Calculated properties

We ran r²SCAN on ZrTi3Ta4Si4 (space group I4mm) and found that its density is 8.743 g/cm3, its nearest-neighbor distance averaged over all atoms is 2.651 Å, its lattice constant a is 5.319 Å, its unit-cell parameter c is 14.38 Å, its mean bond length at the Zr site for 5-fold coordination is 2.726 Å and its mean bond length at the Ti site for 5-fold coordination is 2.717 Å.

When K5AuI4 (space group C2/m) is calculated with r²SCAN, the calculated electronic band gap is 3.76 eV.